Simulation summary

| crystal | space group | method | remark | mixing energy relative to K<sub>3</sub>TaNb<sub>2</sub>O<sub>9</sub> and Na<sub>3</sub>TaNb<sub>2</sub>O<sub>9</sub> in the Amm2 structure [meV atom⁻¹] |
|---|---|---|---|---|
| KNa2TaNb2O9 | Pm | revTPSS | doubtful: it includes the strain energy of another functional's geometry | 0.311 |